Simulation summary

compound	space group	system	method	remark	result
Pb2F2ClBr	P4mm	-	HLE16	-	mh* (harmonic average over directions) 1.851 mₑ
monoclinic Bi3SbO2S4	Cm, monoclinic	-	r2SCAN+D3(BJ)-ATM	-	mh* (harmonic average over directions) 0.629 mₑ
tetragonal BiAl2CuSe2	I-4m2, tetragonal	-	TASK	-	mh* (harmonic average over directions) 0.328 mₑ
trigonal Rb3HCl2	P-3m1, trigonal	-	LDA	-	mh* (harmonic average over directions) 6.271 mₑ
triclinic TiYBr2Cl4	P1, triclinic	-	BEEF-vdW	doubtful	mh* (harmonic average over directions) 7.585 mₑ
phase III nitrate of potash	-	(10-10) biaxial strain, ε∥ = +1%, ε⊥ = 0	r2SCAN+D3(BJ)	doubtful	mh* (harmonic average over directions) 3.462 mₑ
rhombohedral Ga2BaH6	R3m, rhombohedral	-	HSE06+D3(BJ)	doubtful	mh* (harmonic average over directions) 0.963 mₑ
tetragonal SnBeLi2S4	I-4, tetragonal	-	PBEsol+D3	-	mh* (harmonic average over directions) 0.612 mₑ
AgBGeO4	I-4	-	r²SCAN	doubtful	mh* (harmonic average over directions) 3.279 mₑ
SrCaMgN6C6O6	R3	-	r²SCAN	-	mh* (harmonic average over directions) 2.671 mₑ; highest Gamma-point phonon wavenumber of the calculated cell 1576 cm^-1; energy of mixing ΔE_mix (reference states: Ca2MgN6C6O6 and Sr2MgN6C6O6, both in space group R-3) 2.200 meV atom⁻¹
monoclinic AlInHg2Cl4	Cm, monoclinic	-	PBEsol	-	mh* (harmonic average over directions) 0.170 mₑ; Hill shear modulus 3.67 GPa; Hill-averaged Young's modulus 9.78 GPa; Hill-averaged Poisson ratio 0.332; longitudinal wave speed cL in a polycrystal 1.754 km/s
trigonal Bi3SbTe4I4	P3m1, trigonal	-	rVV10	-	mh* (harmonic average over directions) 0.636 mₑ; Hill shear modulus 12.65 GPa; Hill-averaged Young's modulus 32.34 GPa; second-order elastic constant C11 49.06 GPa; second-order elastic constant C12 15.02 GPa; second-order elastic constant C13 15.58 GPa
ScGa2N3	Imm2	-	AM05	doubtful	mh* (harmonic average over directions) 1.942 mₑ
orthorhombic AlGa3Sb2As2	Pmm2, orthorhombic	-	TASK	-	mh* (harmonic average over directions) 0.144 mₑ
cubic InPtNb	F-43m, cubic	-	r²SCAN	-	mh* (harmonic average over directions) 0.216 mₑ
tetragonal Mg4GeSe5	I4/m, tetragonal	-	vdW-DF2	-	mh* (harmonic average over directions) 0.289 mₑ
Mg8Te7O	P3m1	-	PBEsol	doubtful	mh* (harmonic average over directions) 0.472 mₑ
tetragonal TaScSr2O6	P4/mmm, tetragonal	-	PBEsol	doubtful	mh* (harmonic average over directions) 0.762 mₑ
orthorhombic Mg3STe2	Imm2, orthorhombic	-	PBEsol	-	mh* (harmonic average over directions) 0.688 mₑ; Hill shear modulus 13.44 GPa; Hill-averaged Young's modulus 36.41 GPa; Hill-averaged Poisson ratio 0.355; longitudinal wave speed cL in a polycrystal 4.189 km/s
monoclinic AlGa3AsSb2P	Pm, monoclinic	-	r²SCAN	doubtful	mh* (harmonic average over directions) 0.273 mₑ
Sc3Y2GaN6	P-6m2	-	PBEsol	-	mh* (harmonic average over directions) 0.346 mₑ; Hill shear modulus 55.59 GPa; Hill-averaged Young's modulus 148.6 GPa; Hill-averaged Poisson ratio 0.337
Al5As3Sb2	Imm2	-	SCAN	-	mh* (harmonic average over directions) 0.308 mₑ
tetragonal CuK4RbO2S	P4/mmm, tetragonal	-	MGGAC	doubtful	mh* (harmonic average over directions) 3.855 mₑ
orthorhombic K4SiGeAs4	I222, orthorhombic	-	r²SCAN	-	mh* (harmonic average over directions) 1.000 mₑ; highest Gamma-point phonon wavenumber of the calculated cell 379.3 cm^-1; energy of mixing ΔE_mix (reference states: K2SiAs2 and K2GeAs2, both in space group Ibam) 1.183 meV atom⁻¹